{"compound": "Hf3C2O(100) surface", "space_group": "C2/m", "system": "14.6 Å film", "method": "DFT (r2SCAN)", "density of states within about 0.2 eV of the Fermi level [states/eV per atom]": 0.372}
{"compound": "Sc6As5Se", "space_group": "C2/m", "system": "(010) surface, 17.2 Å film", "method": "hybrid DFT (HSE06)", "density of states within about 0.2 eV of the Fermi level [states/eV per atom]": 0.209}
{"compound": "RhMnZr2(110) surface", "space_group": "P4/mmm", "system": "6.8 Å film", "method": "DFT (r2SCAN)", "remark": "doubtful", "density of states within about 0.2 eV of the Fermi level [states/eV per atom]": 0.897}
{"compound": "SnIrCa(10-10) surface", "space_group": "P-62m", "system": "12.4 Å film", "method": "MS0", "remark": "doubtful", "density of states within about 0.2 eV of the Fermi level [states/eV per atom]": 0.472}
{"compound": "Al2NiTi(001) surface", "space_group": "Cmcm", "system": "15.6 Å film", "method": "mBEEF", "density of states within about 0.2 eV of the Fermi level [states/eV per atom]": 0.642}
{"compound": "Mg5TiIr6", "space_group": "Immm", "system": "(001) surface, 13.0 Å film", "method": "DFT (PBEsol)", "density of states within about 0.2 eV of the Fermi level [states/eV per atom]": 0.548}
{"compound": "NiMo4Ta5", "space_group": "P4/mmm", "method": "DFT (r2SCAN)", "density of states within about 0.2 eV of the Fermi level [states/eV per atom]": 0.735}
{"compound": "HfTi4N4", "space_group": "I4/m", "method": "r2SCAN+SOC", "density of states within about 0.2 eV of the Fermi level [states/eV per atom]": 0.478}
{"compound": "InIr2Nb2(100) surface", "space_group": "P4/mbm", "system": "3.8 Å film", "method": "DFT (LDA)", "density of states within about 0.2 eV of the Fermi level [states/eV per atom]": 0.995}
{"compound": "Ga2MoTi3(110) surface", "space_group": "P4/mmm", "system": "4.5 Å film", "method": "DFT (PBEsol)", "density of states within about 0.2 eV of the Fermi level [states/eV per atom]": 1.808}
{"compound": "Al2Cu5(0001) surface", "space_group": "R-3m", "system": "14.3 Å film", "method": "DFT (r2SCAN)", "density of states within about 0.2 eV of the Fermi level [states/eV per atom]": 0.354}
{"compound": "TaAsTe(001) surface", "space_group": "Immm", "system": "19.3 Å film", "method": "DFT (PBEsol)", "density of states within about 0.2 eV of the Fermi level [states/eV per atom]": 0.603}
{"compound": "GaCuPdHf", "space_group": "F-43m", "method": "hybrid DFT (HSE06)", "density of states within about 0.2 eV of the Fermi level [states/eV per atom]": 0.246, "mean Fermi velocity [10⁵ m/s]": 6.280}
{"compound": "Sr2Cu2Zn", "space_group": "Immm", "method": "DFT (PBEsol)", "density of states within about 0.2 eV of the Fermi level [states/eV per atom]": 0.526}
{"compound": "PdNiAu6", "space_group": "I4/mmm", "method": "HISS", "density of states within about 0.2 eV of the Fermi level [states/eV per atom]": 0.264}
{"compound": "GaCu2Ni3(10-10) surface", "space_group": "P-3m1", "system": "10.3 Å film", "method": "HSE12s", "density of states within about 0.2 eV of the Fermi level [states/eV per atom]": 0.239}